Calculated properties

crystal  space group  system  theory  result
Hf2ZrNi4Sb4  #121  at T = 600 K  DFT (r2SCAN)  phonon thermal conductivity along the a axis 4.2 W/m-K; lattice thermal conductivity along the b axis 4.2 W/m-K; κL along c 3.9 W/m-K
BaSiAs2  #122  at T = 300 K  r2SCAN+rVV10  phonon thermal conductivity along the a axis 2.1 W/m-K; lattice thermal conductivity along the b axis 2.1 W/m-K; κL along c 1.1 W/m-K
Rb2PdSe2  #71  at T = 300 K  r2SCAN+rVV10  κph 2.5 W/m-K; lattice contribution to thermal conductivity in the isotopically pure limit 2.5 W/m-K; κL at 100 nm grain size 1.8 W/m-K; lattice contribution to the thermal diffusivity 1.8 mm²/s; volumetric heat capacity at constant volume 1.39 MJ/(m³ K); heat-capacity-weighted phonon–phonon linewidth in per cent of frequency 2.0
KZn4AsP2  #166  at T = 300 K  DFT (r2SCAN)  phonon thermal conductivity along the a axis 2.1 W/m-K; lattice thermal conductivity along the b axis 2.1 W/m-K; κL along c 0.76 W/m-K
PrPS  #62  at T = 300 K  DFT (r2SCAN)  phonon thermal conductivity along the a axis 6.0 W/m-K; lattice thermal conductivity along the b axis 8.2 W/m-K; κL along c 3.3 W/m-K
LaAu2(SO4)4  #12  at T = 600 K  DFT (r2SCAN)  phonon thermal conductivity along the a axis 0.87 W/m-K; lattice thermal conductivity along the b axis 1.7 W/m-K; κL along c 0.82 W/m-K
cubic Nd2O3  -  at T = 600 K  DFT (r2SCAN)  κph 4.8 W/m-K; lattice contribution to thermal conductivity in the isotopically pure limit 4.9 W/m-K; κL at 100 nm grain size 3.1 W/m-K; lattice contribution to the thermal diffusivity 2.1 mm²/s; volumetric heat capacity at constant volume 2.29 MJ/(m³ K); heat-capacity-weighted phonon–phonon linewidth in per cent of frequency 3.7
ordered PtSe0.5S0.5  #115  at T = 300 K  DFT (r2SCAN)  phonon thermal conductivity along the a axis 51 W/m-K; lattice thermal conductivity along the b axis 51 W/m-K; κL along c 43 W/m-K
Y6MnSn2S14  #143  at T = 600 K  DFT (r2SCAN)  phonon thermal conductivity along the a axis 0.72 W/m-K; lattice thermal conductivity along the b axis 0.72 W/m-K; κL along c 0.78 W/m-K
Bi2OSe2  #36  at T = 300 K  r2SCAN+rVV10  phonon thermal conductivity along the a axis 1.4 W/m-K; lattice thermal conductivity along the b axis 0.67 W/m-K; κL along c 0.67 W/m-K
PdPS  #60  at T = 600 K  r2SCAN+rVV10  κph 10 W/m-K; lattice contribution to thermal conductivity in the isotopically pure limit 10 W/m-K; κL at 100 nm grain size 5.7 W/m-K; lattice contribution to the thermal diffusivity 4.6 mm²/s; volumetric heat capacity at constant volume 2.19 MJ/(m³ K); heat-capacity-weighted phonon–phonon linewidth in per cent of frequency 1.4
CuVF6  P-1  at 300 K  DFT (r2SCAN)  phonon thermal conductivity along the a axis 4.1 W/m-K; lattice thermal conductivity along the b axis 3.2 W/m-K; κL along c 6.1 W/m-K
2H delafossite CuAlO2  -  at T = 600 K  DFT (r2SCAN)  phonon thermal conductivity along the a axis 24 W/m-K; lattice thermal conductivity along the b axis 24 W/m-K; κL along c 30 W/m-K
CrVO3  #161  at T = 300 K  r2SCAN+U  phonon thermal conductivity along the a axis 28 W/m-K; lattice thermal conductivity along the b axis 28 W/m-K; κL along c 31 W/m-K
Sr8RhSi2O14  #5  at T = 300 K  DFT (r2SCAN)  phonon thermal conductivity along the a axis 1.1 W/m-K; lattice thermal conductivity along the b axis 1.0 W/m-K; κL along c 0.87 W/m-K
defect chalcopyrite ZnGa2Se4  #82  at T = 300 K  DFT (r2SCAN)  κph 8.8 W/m-K; lattice contribution to thermal conductivity in the isotopically pure limit 9.1 W/m-K; κL at 100 nm grain size 4.2 W/m-K; lattice contribution to the thermal diffusivity 5.4 mm²/s; volumetric heat capacity at constant volume 1.62 MJ/(m³ K); heat-capacity-weighted phonon–phonon linewidth in per cent of frequency 0.69